DFT results

1. clean, 2×1-reconstructed (001) face of silicon, band of the torsion of SiH2 bonded to Si (mixed with the rock of SiH2 bonded to Ge and Si; Ge-Si stretch of SiH2 bonded to Ge and Si; the higher in wavenumber of 2 such; one mode per cell) at the reacting site after the step Si2H6(g) → Si2H5* + H* (at the two atoms of one dimer (bare Si and bare Ge)), simulation cell of 2.4 nm²: PBEsol (remark: not checked against measurements; the product may have lower forms) out-of-plane IR intensity per cell 0.2 km/mol
2. amorphous SiO2 with 4.1 OH/nm², band of the antisymmetric Si-H stretch of SiH3 bonded to O (one mode per cell) at the reacting site before the step O-H* + O-SiH3* → (O)2SiH2* + H2 (earlier: SiH3(NiPr2) binds at O-H and loses NiPr2 as HNiPr2), simulation cell of 1.5 nm²: PBEsol (remark: not checked against measurements; one small patch, and a learned potential made the glass; rough, from few k-points) total in-plane IR intensity per cell (both components added) 16 km/mol
3. hydroxylated α-Al2O3(0001) with a bridging OH density of 15.3 nm⁻², band of the O-H stretch of hydrogen-bonded OH bonded to two Al and Hf (2 modes per cell) at the reacting site after the step O-H* + HfI4 → O-HfI3* + HI, simulation cell of 1.4 nm²: rev-vdW-DF2 (remark: not checked against measurements; the product may have lower forms) out-of-plane IR intensity per cell 15 km/mol
4. β-Si3N4(0001) (NH2: 6.0 nm⁻², NH: 6.0 nm⁻²), band of the scissor of NH2 bonded to two Si (one mode per cell) at the reacting site after the step N-MoF5* + NH3 → N-MoF4(NH2)* + HF (earlier: MoF6 binds at N-H and loses F as HF; one surface proton had also moved), simulation cell of 1.5 nm²: PBEsol (remark: not checked against measurements; the product may have lower forms; rough, from few k-points) total in-plane IR intensity per cell (both components added) 120 km/mol
5. Ge(100)-(2×1) with coadsorbed OH and H (one pair per dimer, all OH along one edge of the dimer row), band of the Ge-H stretch of GeH bonded to three Ge (4 modes per cell), simulation cell of 1.3 nm²: r2SCAN+rVV10 (remark: not checked against measurements; this method's intensities are noisy on Si and Ge, and weak ones by twofold or more) out-of-plane IR intensity per cell 85 km/mol